Simulation summary

With r²SCAN, we obtain for Zn diffusion along the Σ3 (111)[1-10] symmetric tilt grain boundary in bcc Mo (remark: this method missed its lab check) a migration barrier of the Zn_Mo–V_Mo complex in the [1-10] direction of 1.53 eV, a migration barrier of the Zn_Mo–V_Mo complex in the [11-2] direction of 1.53 eV, an Em of the Zn interstitial/interstitialcy along [1-10] of 1.59 eV and an Em of the Zn interstitial/interstitialcy along [11-2] of 1.59 eV.